Computed values

Within r2SCAN meta-GGA, BaSc4Zr2GeC4 [P21/m] (remark: the magnetic order is undecided) is found to have a largest atom-resolved magnetic moment of 0.05 μ_B, a saturation magnetization of 0.05 T and a Fermi-level spin polarization magnitude of 27 %.
AlPd5Mn2 [Pbam, orthorhombic] was studied in r2SCAN meta-GGA, where its largest atom-resolved magnetic moment equals 4.16 μ_B, its saturation magnetization equals 0.93 T, its Fermi-level spin polarization magnitude equals 49 % and its energetic preference for ferromagnetism over the lowest-lying alternative ordering equals 18 meV per magnetic atom.
GaNi7La16O24F16 [P-1, triclinic] was studied in r²SCAN+U (remark: the magnetic order is undecided), where its largest atom-resolved magnetic moment equals 1.68 μ_B, its saturation magnetization equals 0.04 T and its energetic preference for ferromagnetism over the lowest-lying alternative ordering equals -54 meV per magnetic atom.
SnNiO3 [R32, rhombohedral] was studied in HSE06 hybrid DFT, where its largest atom-resolved magnetic moment equals 1.71 μ_B, its saturation magnetization equals 0.00 T and its energetic preference for ferromagnetism over the lowest-lying alternative ordering equals -2 meV per magnetic atom.